First-principles data

Calculations on Ta₁₂O₂₉ (space group C2/m) with r²SCAN yield a bulk resistivity times mean free path along the axis where the product is largest of 129 ×10⁻¹⁶ Ω m².

With r²SCAN, we obtain for La₃Mg₂Ga₉ (space group Immm) a C44 of 54.0 GPa, a C55 of 52.4 GPa and a C66 of 51.9 GPa.

With r²SCAN+rVV10, we obtain for PdC6N4H8Cl2 (space group P-1) a mean atoms-in-molecules (AIM) charge on Pd of 0.79 e, a mean atoms-in-molecules (AIM) charge on C of 0.30 e, a mean atoms-in-molecules (AIM) charge on N of -0.80 e, a mean atoms-in-molecules (AIM) charge on H of 0.22 e and a mean atoms-in-molecules (AIM) charge on Cl of -0.57 e.

With r²SCAN, we obtain for AuSb2As (space group Cm) a ΔH_f of 0.0 eV per atom.